{"compound": "monoclinic hafnium oxide", "space_group": "P2₁/c", "system": "Mg_Hf-S_O associate, charge +1, spin 1/2, on the O site with 3 Hf at a mean 2.08 Å, about C1 symmetry, nucleus: O with 1 S at 1.61 Å, 2 Hf at 2.15 to 2.31 Å and 1 Mg at 2.47 Å, 1.61 Å from the atom with the most spin", "method": "HSE06", "remark": "this charge is never the stable one", "¹⁷O hyperfine coupling (Axx + Ayy + Azz)/3 [MHz]": -11.1, "axial component of the ¹⁷O hyperfine tensor, (A∥ − A_iso)/2 [MHz]": -20.4, "CQ(¹⁷O) [MHz]": -8.89, "EFG asymmetry parameter η": 0.48, "net spin within the atom's Voronoi cell [electrons]": 0.112, "s-orbital spin population in the atom's PAW sphere [electrons]": 0.002}